When copper dichloride (CuCl2) (space group Fm-3m) is calculated with PBE+D3, the near-Fermi-level density of states (DOS, window half-width ≈ 0.2 eV) is 1.571 states/eV per atom and the Fermi velocity averaged over the Fermi surface is 1.695 10⁵ m/s.
We ran PET-OMAD-S (machine-learned potential) on LaSc4InN6 (space group C2/m) and found that its minimum optical phonon frequency ω_min at the Γ point (imaginary modes negative) is 77.84 1/cm.